Calculated properties

According to HSE, the C_i defect in AlN (atoms exchanged with reservoirs of the pure elements) (remark: a lower state may be missing; not checked against measurements) has a formation energy with the Fermi level at midgap of 6.76 eV, an equilibrium charge state for a mid-gap Fermi level of 1 e, a formation energy at the VBM for charge state +4 of 0.44 eV, a formation energy at the VBM for charge state +2 of 1.87 eV, a formation energy at the VBM for charge state +1 of 3.96 eV and a formation energy at the VBM for charge state 0 of 6.81 eV.

According to B3LYP-D4/C-PCM, the intermediate species in In–O bond rupture via Cl⁻ attack on In(OH)2(H2O)-OIn(OH)2(H2O) (a molecular model of In2O3) in aqueous medium (3 further explicit waters, etchant at 1 mol/L, a path on which the metal first binds the new group; at this point: with the bond whole and a new group other than water on the metal) has an In-O bond distance (bond to the leaving group) of 2.142 angstrom, a length of the new In-Cl bond of 2.514 angstrom and an angle between the newly formed bond and the leaving-group bond of 97 °.

At the r²SCAN level, N occupying the oxygen site in a-InGaZnO4 cooled from the melt at 270 K/ps (charge -1, as a nitride ion, with N bonded to Ga at 1.82 Å, In at 2.06 Å, In at 2.11 Å) (remark: a learned potential made the glass) shows a harmonic frequency of the defect's highest localized mode with the host clamped of 797 cm-1 and a Bader effective charge of that N of -1.56 e.

According to transition-state theory on r2SCAN+rVV10, the reaction [C2H5S]* + Hf(NMe2)4 → NMe2* + [C2H5S]Hf(NMe2)3 (Hf(NMe2)4 = tetrakis(dimethylamido)hafnium) at a full inhibitor layer of ethanethiol (bound by EtSH → C2H5S* + ½ H2; 6.1 per nm²) on Cu (111), bare (1.48 nm² slab cell, gas phase at 10 Pa) (remark: not checked against measurements; a higher saddle may lie on the way; a surface atom is drawn up, over an unknown barrier; an inhibitor lifts off the surface, over an unknown barrier; from a constrained structure, not a true saddle; includes a rearrangement of the surface; the top may be a constrained point on the way into the layer; with estimated vibrations) has a log10 of the net turnover frequency in s⁻¹ at 150 °C, neglecting competing reactions of -36.7, a log10 of the net turnover frequency in s⁻¹ at 250 °C, neglecting competing reactions of -30.7 and a log10 of the net turnover frequency in s⁻¹ at 350 °C, neglecting competing reactions of -26.6.

At the r²SCAN level, Ti on Al's site in θ-CuAl2 [I4/mcm] (remark: not checked against measurements) shows an Ω_rel of 0.3 Å³, a dE_f/dε for biaxial strain in the (001) plane, tension positive of 12 meV/% and a slope of defect formation energy vs. axial tensile strain, uniaxial stress in the [100] direction of 4 meV/%.

According to r2SCAN+rVV10, NF3 on bare, buckled-dimer Si0.5Ge0.5(100) with p(2×2) periodicity (intact molecule, surface coverage 0.82 nm^-2) (remark: one random arrangement of the alloy; at best metastable, as a reacted form is lower in r2SCAN+rVV10) has an adsorption-induced deformation energy of the surface of 0.04 eV, an adsorbate strain energy (distortion/interaction analysis) of 0.02 eV, an interaction energy between the deformed adsorbate and the deformed surface of -0.35 eV, a ΔE_c,nl on adsorption (nonlocal dispersion term) of -0.18 eV, a ΔZPE of adsorption of 0.03 eV and a highest harmonic vibrational frequency of the adsorbate of 978 cm-1.

According to r2SCAN on r2SCAN+rVV10 geometries, a Cl atom (bonded to 3 Mo of the surface) of reacted HfCp2Cl2 (split into C10H9ClHf (on Mo), H (on Mo) and Cl (on Mo)) on bare (110)-oriented molybdenum surface (adsorbed at a surface density of 0.89 × 10¹⁴ per cm²) (remark: other products may be lower) has a ground-state Bader charge of Cl of -0.68 e, a final-state Bader charge of Cl, including the core-hole charge of -0.13 e and a number of electrons gained by the adsorbate on core-hole formation from Bader analysis, which overestimates the charge transfer of 0.53.

According to transition-state theory on optB88-vdW//r2SCAN+rVV10, RuO4 adsorbed on a full inhibitor layer of butanal (bound by butanal → C4H7O* + ½ H2; 3.8 per nm²), less one molecule per cell, on Ru (0001), bare (1.57 nm² slab cell, gas phase at 10 Pa) (remark: not checked against measurements; its electronic state is in doubt; with estimated vibrations) has a log10 of the equilibrium fractional coverage by the intact molecule at 250 °C, ignoring reactions of 0.0.

At the HSE06-D3//r2SCAN+rVV10 level, CoCp2 adsorbed on α-cristobalite SiO2(101) with 4.9 single silanols per nm² (intact molecule, surface coverage 0.61 nm^-2) (remark: the same calculation in r2SCAN+rVV10 missed its lab check) shows an adsorption energy, defined as E(adsorbate/surface) − E(surface) − E(free adsorbate) of -0.77 eV.

According to r2SCAN+rVV10, the etch step (*Ge)2(*GeCl)GeCl + MeOH(g) → (*Ge)2(*GeCl)Ge(OCH3) + HCl(g) (MeOH replacing Cl) on Ge(100)-(2×1), with one Cl on each dimer atom (1.28 nm² cell) has a vibrational zero-point correction to ΔE_ads of the unreacted molecule of 0.05 eV and a zero-point energy correction to the reaction energy from separated reactants to separated products of -0.10 eV.

According to HISS, a vacancy of Si in Si2N2O [Cmc21] (net spin 1 μB at charge +1 and 0 μB at charge 0) (remark: such barriers missed their lab check, and real ones can be far lower) has a classical activation energy for hole capture at charge 0, from the CC diagram of 0.09 eV and a Marcus activation energy for hole capture by the defect in charge state 0 of 0.06 eV.

At the rev-vdW-DF2//r2SCAN+rVV10 level, the reaction MoCl5 → MoCl4* + Cl* at a full inhibitor layer of pyridine (bound by pyridine → C5H4N* + ½ H2; 4.5 per nm²) on clean TiN(100) (supercell area of 1.78 nm²) (remark: not checked against measurements; from a constrained structure, not a true saddle; the top may be a constrained point on the way into the layer) shows a ΔE_TS (vs. separated reactants) of -1.28 eV and a transition-state destabilization by the inhibitor (positive if raised), inhibited minus uninhibited surface at their respective best sites of 3.55 eV.

According to scalar-relativistic PBE0, a neutral Fe atom interacting with a neutral Y atom in vacuum (lowest potential curve found, separated-atom asymptote set to zero) (remark: not checked against measurements) has an interatomic potential energy U(r) at r = 1.2 Å of 33.81 eV, an interatomic potential energy U(r) at r = 1.3 Å of 19.13 eV, an interatomic potential energy U(r) at r = 1.4 Å of 10.31 eV, an interatomic potential energy U(r) at r = 1.5 Å of 5.244 eV, an interatomic potential energy U(r) at r = 1.6 Å of 2.534 eV and an interatomic potential energy U(r) at r = 1.8 Å of -0.119 eV.

At the harmonic transition-state theory on rev-vdW-DF2 level, the elementary step SiI3CH3* → CH3* + SiI3* on Si-terminated PtSi(011) (b < a < c setting) (remark: this method missed its lab check on barriers; a pose with a barely broken bond is lower; only an estimate, as no saddle converged; further bonds break past the saddle) shows a log10 of the reverse rate coefficient in s⁻¹ per surface site at 300 °C, for unit coverages of the reacting species of -11.8.

At the optB88-vdW//PBE0-D3(BJ) level, the gas-phase reaction CH3NC(CH3)NCH2 → CH3C(N)NCH2 + CH3 (remark: not checked against measurements) shows a Δ_rH(298 K) of 307.8 kJ mol⁻¹.

At the a collision-limit estimate on ωB97M(2)//PBE0-D3(BJ) level, the gas-phase reaction BH2Ph → BH2 + Ph (remark: not checked against measurements) shows a log10 of an upper bound on the high-pressure rate constant in s⁻¹ at 200 °C of -37.5, a log10 of an upper bound on the high-pressure rate constant in s⁻¹ at 300 °C of -27.7 and a log10 of an upper bound on the high-pressure rate constant in s⁻¹ at 400 °C of -20.8.

At the r²SCAN level, cleavage through a sheet of Ni on Al sites in the (111) plane of Al [Fm-3m] (3.63 Ni per nm² or 1 per 4 primitive cells of the plane, neutral cell, cut between atomic planes 2.30 Å apart) (remark: not checked against measurements) shows a relaxed cleavage energy (sum over both faces) of 1.983 J/m2.

According to GGA-PBEsol, tetragonal (P42/nmc) ZrO2 with Gd on 6.25% of the cation sites and compensating vacancies on 1.56% of the O sites (clamped to the polar phase's (111) plane at +2% biaxial strain, in its own lowest orientation, one quasi-random Zr30Gd2O63 cell) (remark: not checked against measurements; the tetragonal cell is distorted, and is tetragonal only on average) has a shortest pseudocubic lattice parameter of 5.125 angstrom, an intermediate axis length of the pseudocubic unit cell of 5.141 angstrom and a longest pseudocubic lattice parameter of 5.224 angstrom.

According to r2SCAN on HSE06 geometries, C on Si's site next to interstitial O in β-Si3N4 [P63/m] (charge -1, spin 1/2, about C1 symmetry) (remark: this charge is never the stable one) has a sum of C atomic spin populations of 0.00 electrons, a sum of N atomic spin populations of 0.98 electrons, a sum of O atomic spin populations of 0.00 electrons and a sum of Si atomic spin populations of 0.02 electrons.

At the rev-vdW-DF2 level, dissociation of adsorbed AlHI into AlI* and H* on Al-terminated Al3Ti(110) shows a r(Al···H) of the scissile bond in the transition structure of 2.42 angstrom, a ν‡ (magnitude of the imaginary frequency, fixed slab) of 366 cm-1, a net charge on the adsorbate at the saddle point (Bader partitioning) of -0.96 e and a ZPE(TS) − ZPE(reactant state) of -0.06 eV.

According to binary-encounter-Bethe (BEB) theory on Hartree-Fock orbitals with an ωB97M-V threshold, gaseous Ir(O2CH) (name: (formato)iridium) (remark: not checked against measurements; Hartree-Fock's electronic state may differ from DFT's; a ground state's spin is unsure) has a σ_ion (total, electron impact, 10 eV) of 0.123 Å², a σ_ion (total, electron impact, 12 eV) of 0.653 Å², a σ_ion (total, electron impact, 15 eV) of 1.90 Å², a σ_ion (total, electron impact, 20 eV) of 4.05 Å², a σ_ion (total, electron impact, 30 eV) of 7.24 Å² and a σ_ion (total, electron impact, 50 eV) of 9.99 Å².

According to HSE06 on r2SCAN+rVV10 geometries, paired Sr_Hf and V_O at the 180° DW on (010) in o-Hf0.5Zr0.5O2 (Pca2_1) (with the tetragonal pattern reversed and the polar layers in register, which is locally Pbca, cations ordered in planes that alternate along c, charge 0, defect at (0, 0, 0) and (0.25, -0.25, 0.25) of the non-polar parent's cell, 3-fold O site, one defect per 53 Å² of wall) (remark: not checked against measurements) has a defect–domain-wall binding energy (positive = attractive) of 0.124 eV and a magnitude of the energy change of the defect from one domain to the other of 0.001 eV.

According to LDA on r2SCAN+rVV10 geometries, a capacitor at V = 0 (film: wurtzite AlN (0001), both electrodes: NbN (111) with Nb termination) (single-domain slab with 8 cation planes, NbN in the NaCl structure strained to fit it, atomically abrupt interfaces) (remark: not checked against measurements; an electrode reconstructed) has a through-thickness electric field in the film (positive along P, negative against it) of -2.8 MV/cm.

At the ωB97X-D3(BJ) level, the addition reaction WOCl4 + CH3OH → W(CH3O)(OH)Cl4 in the gas phase shows a 298 K reaction entropy at 1 bar of -149.3 J/(mol K) and a zero-point energy difference (products minus reactants) of 3.3 kJ mol⁻¹.